According to HSE06, LiCu3 (Pmm2, orthorhombic) (remark: doubtful) has an average band velocity magnitude at E_F of 10.09 10⁵ m/s. At the LDA level, W2NbB2 (P4/mbm, tetragonal) shows a density of states within about 0.2 eV of the Fermi energy of 0.517 states/eV per atom. According to r2SCAN, BeZn4S3Te2 (R3m, rhombohedral) has a cell volume per atom of 22.0 Å³/atom. According to r2SCAN, K2NaIrH6 (Fm-3m, cubic) ((110) in-plane biaxial strain of -0.8%) has a computed band gap of 2.95 eV. At the r2SCAN level, SrAg2 (C2/m, monoclinic) shows a density of states within about 0.4 eV of the Fermi energy of 0.363 states/eV per atom and a highest phonon frequency at q = 0 for the cell used in the calculation of 137.1 cm⁻¹. At the OFR2 level, Ti2Hf2CN3 (Imm2, orthorhombic) (constrained to the Ti2Nb2CN3 lattice) shows a computed band gap of 0.00 eV. At the HSE06 level, AlScCu2O2Te2 (P4mm) shows a density of states within about 0.2 eV of the Fermi energy of 0.136 states/eV per atom. At the PBEsol level, Ba3SnTi2O9 (P-3m1) (remark: doubtful) shows a hole conductivity effective mass (directional harmonic mean) of 1.098 m₀.